| Crystal | Space group | Case | Theory | Result |
|---|---|---|---|---|
| rhombohedral Rb₃LiBr₄ | No. 167 | element: Li, hole: whole | r2SCAN, with a whole hole | position of the first maximum in the first derivative of the full-core-hole Li K-edge XAS spectrum 58.40 eV; Li K-edge first-peak energy with a full core hole 58.80 eV; X-ray absorption cross section at the first maximum of the lithium K edge in the full-core-hole approximation 11.430 Mb; position of the lithium K-edge absorption maximum in the full core-hole (FCH) approximation 58.80 eV |
| Sc3GeSe2 | Immm | - | DFT-r2SCAN | lowest principal value of ρe-ph at 300 K from the r2SCAN functional 17.61 μΩ-cm; ratio of the largest to the smallest principal resistivity calculated with r2SCAN 1.22; ρph(77 K) from Ziman's formula with r2SCAN 2.29 μΩ-cm; r2SCAN phonon-limited TCR at 300 K 0.378 % per K; electron mean free time in the Drude model at 300 K 15.9 fs; plasma energy ħω_p (r2SCAN) 3.95 eV |
| orthorhombic Pb₂Mn₂Si₂O₉ | No. 29 | - | r2SCAN+U | mean atomic volume 13.0 Å³ per atom |
| rhombohedral Sb₃Te₄ | No. 166 | - | DFT-r2SCAN | root-mean-square Fermi speed ⟨v_F²⟩^(1/2) 8.63 10⁵ m/s; intraband plasma frequency for a-axis polarisation 5.98 eV; ħω_p,b 5.98 eV; unscreened plasma frequency along c 4.28 eV |
| monoclinic ZnHf₂Zr₃Ta₂O₁₆ | No. 4 | - | DFT-HSE06 | theoretical direct gap Eg^dir 4.77 eV |
| orthorhombic MgCoB₄ | No. 65 | - | DFT (LDA) | mean atomic volume 8.1 Å³ per atom |
| V2CrMnSi | R3m | - | DFT-r2SCAN | E_f -0.31 eV atom⁻¹ |
| rhombohedral LiMgB₃ | No. 166 | spin-orbit: if heavy | linear response in r2SCAN | electron-phonon coupling parameter λel-ph 0.64 |